First-principles data

r²SCAN+rVV10 run on Y2SnTe4 in C2/m, (100) face finished: valence band maximum below the vacuum level = 4.79 eV